Simulation summary

r2SCAN with HSE06's shift predicts that amorphous Si74Al16B10 oxynitride with 28% N (remark: a learned potential made the glass) has a calculated Tauc-plot optical bandgap of 5.34 eV and a n(633 nm) of 1.642.
r2SCAN with HSE06's shift gives a-HfO2-La2O3-ZrO2 (30.7 mol% La2O3 and 6.5 mol% ZrO2, balance HfO2) (remark: a learned potential made the glass) a calculated Tauc-plot optical bandgap of 5.34 eV and a n(633 nm) of 2.064.
r2SCAN+rVV10 gives a-Ta2O5-TiO2-PbO (21.8 mol% TiO2 and 10.1 mol% PbO, balance Ta2O5) (remark: a learned potential made the glass) a dens. of 7.076 g cm⁻³, a tensile modulus of 87.7 GPa, an average cation coordination of 5.58, a mean bond length of 1.995 Å and a formation energy per atom of -2.99 eV atom⁻¹.
r2SCAN with HSE06's shift predicts that amorphous Al40Mg33Hf27 oxide (remark: a learned potential made the glass) has a calculated Tauc-plot optical bandgap of 5.80 eV and a n(633 nm) of 1.818.
a learned potential predicts that a-Se48.6Te32.4Si19 has a dens. of 4.116 g cm⁻³, a number density n of 29.14 atoms/nm³ and a ⟨CN⟩ of 2.422.
r²SCAN predicts that amorphous Zr54La46 oxide (remark: a learned potential made the glass) has a DC dielectric constant of 24.8.
r2SCAN with HSE06's shift predicts that a-Se67Si33 (remark: a learned potential made the glass; this method failed a lab check: Tauc gap, between like materials) has a calculated Tauc-plot optical bandgap of 2.59 eV.
r2SCAN+rVV10 predicts that a-In2O3-WO3-Ga2O3-Al2O3 (33.3 mol% WO3, 9.2 mol% Ga2O3 and 7.5 mol% Al2O3, balance In2O3) (remark: a learned potential made the glass) has a dens. of 6.560 g cm⁻³, a tensile modulus of 94.0 GPa, an average cation coordination of 5.32, a mean bond length of 2.039 Å and a formation energy per atom of -2.06 eV atom⁻¹.
r²SCAN gives melt-quenched amorphous Hf-doped SnO2 (22 cation % Hf) (remark: a learned potential made the glass) a DC dielectric constant of 15.3.
r²SCAN predicts that a-Al2O3-B2O3-Na2O-TiO2 (26.7 mol% B2O3, 13.3 mol% Na2O and 9.5 mol% TiO2, balance Al2O3) (remark: a learned potential made the glass) has a DC dielectric constant of 6.82.
r2SCAN with HSE06's shift gives a-SnO2-SiO2-In2O3-ZnO (23.1 mol% SiO2, 16.5 mol% ZnO and 9.9 mol% In2O3, balance SnO2) (remark: a learned potential made the glass) a calculated Tauc-plot optical bandgap of 2.84 eV and a n(633 nm) of 1.931.
r²SCAN predicts that a-Al2O3-Y2O3-SiO2 (30.8 mol% Y2O3 and 13.1 mol% SiO2, balance Al2O3) (remark: a learned potential made the glass) has a DC dielectric constant of 11.1.
r2SCAN+rVV10 predicts that amorphous Ge82Hf18 oxide (remark: a learned potential made the glass) has a dens. of 4.773 g cm⁻³, a tensile modulus of 60.5 GPa, an average cation coordination of 4.49, a mean bond length of 1.837 Å and a formation energy per atom of -2.06 eV atom⁻¹.
r2SCAN+rVV10 gives a-SiO2-Al2O3-SrO (26.4 mol% SrO and 14.9 mol% Al2O3, balance SiO2) (remark: a learned potential made the glass) a dens. of 2.939 g cm⁻³, a tensile modulus of 66.2 GPa, an average cation coordination of 4.67, a mean bond length of 1.982 Å and a formation energy per atom of -3.14 eV atom⁻¹.
r2SCAN with HSE06's shift predicts that a-Te50Se27Ge18Sb5 (remark: a learned potential made the glass) has a n(1550 nm) of 3.538.
a learned potential predicts that a-Si0.58Y0.42O1.01N0.52 has a dens. of 3.912 g cm⁻³, a number density n of 77.34 atoms/nm³ and a mean coordination of the cations of 5.105.
r²SCAN predicts that a-ZrO2-TiO2-WO3 (23 mol% TiO2 and 20 mol% WO3, balance ZrO2) (remark: a learned potential made the glass) has a DC dielectric constant of 22.0.
r²SCAN gives a-B2O3-Na2O (35 mol% Na2O, balance B2O3) (remark: a learned potential made the glass) a DC dielectric constant of 5.52.
r2SCAN+rVV10 predicts that a-Te74Si26 (remark: a learned potential made the glass) has a dens. of 4.705 g cm⁻³, a tensile modulus of 17.8 GPa, a CN_avg of 2.55, a mean bond length of 2.589 Å and a formation energy per atom of 0.0378 eV atom⁻¹.
r2SCAN with HSE06's shift predicts that a-Sb44Te38In18 (remark: a learned potential made the glass) has a n(1550 nm) of 5.381.
r2SCAN with HSE06's shift gives a-ZrO2-La2O3-TiO2 (22 mol% TiO2 and 15.6 mol% La2O3, balance ZrO2) (remark: a learned potential made the glass) a calculated Tauc-plot optical bandgap of 4.60 eV and a n(633 nm) of 2.160.
r2SCAN with HSE06's shift predicts that a-Te60Se27Ge13 (remark: a learned potential made the glass; this method failed a lab check: Tauc gap, between like materials) has a calculated Tauc-plot optical bandgap of 0.831 eV.
r2SCAN with HSE06's shift gives amorphous Ge45Te55 (remark: a learned potential made the glass) a n(1550 nm) of 4.434.
r2SCAN with HSE06's shift gives a-S57Ge25Sb18 (remark: a learned potential made the glass; this method failed a lab check: Tauc gap, between like materials) a calculated Tauc-plot optical bandgap of 1.43 eV.
r2SCAN with HSE06's shift predicts that a-Lu2O3-HfO2-TiO2 (35.6 mol% TiO2 and 22.7 mol% Lu2O3, balance HfO2) (remark: a learned potential made the glass) has a calculated Tauc-plot optical bandgap of 4.59 eV and a n(633 nm) of 2.097.
r²SCAN predicts that a-Si0.7B0.3O0.7N0.76 (remark: a learned potential made the glass) has a DC dielectric constant of 5.61.
r2SCAN with HSE06's shift gives a-Te55Ge25Sb11Ag9 (remark: a learned potential made the glass) a n(1550 nm) of 4.889.
r²SCAN gives a-SiO2-CaO-Al2O3 (21.9 mol% CaO and 4.2 mol% Al2O3, balance SiO2) (remark: a learned potential made the glass) a DC dielectric constant of 5.89.
r2SCAN+rVV10 gives a-HfO2-Nb2O5-Al2O3-La2O3 (15.1 mol% Nb2O5, 9.2 mol% Al2O3 and 7.2 mol% La2O3, balance HfO2) (remark: a learned potential made the glass) a dens. of 7.154 g cm⁻³, a tensile modulus of 122 GPa, an average cation coordination of 6.12, a mean bond length of 2.106 Å and a formation energy per atom of -3.46 eV atom⁻¹.
HSE06 predicts that a-Al2O3-La2O3-SiO2 (37.6 mol% La2O3 and 16.5 mol% SiO2, balance Al2O3) (remark: a learned potential made the glass) has a calculated energy gap including band tails of 5.31 eV.
r2SCAN+rVV10 gives a-HfO2-La2O3-Al2O3 (20.4 mol% La2O3 and 7 mol% Al2O3, balance HfO2) (remark: a learned potential made the glass) a dens. of 7.775 g cm⁻³, a tensile modulus of 121 GPa, an average cation coordination of 6.41, a mean bond length of 2.226 Å and a formation energy per atom of -3.71 eV atom⁻¹.
r²SCAN predicts that Co62P21Si9Ni8 amorphous alloy (remark: a learned potential made the glass) has a dens. of 7.649 g cm⁻³, a CN_avg of 11.6, a mean bond length of 2.462 Å and a formation energy per atom of -0.219 eV atom⁻¹.